MgPd₅Te(001) surface (space group P4/mmm) | the study of adsorption in HSE06+D4 (starting from r²SCAN's structures) | ΔE_C* (HSE06+D4): 1.59 eV | E_ads of CH₃ (HSE06+D4): 1.05 eV | E_ads(C) − E_ads(CH₃) (HSE06+D4): 0.54 eV
BaIr₂Zn₂(112) surface (space group I4/mmm) | the study of adsorption in HSE06+D4 (starting from r²SCAN's structures) | ΔE_C* (HSE06+D4): 1.58 eV | ΔE_O* (HSE06+D4): 0.38 eV | E_ads(C) − E_ads(O) (HSE06+D4): 1.206 eV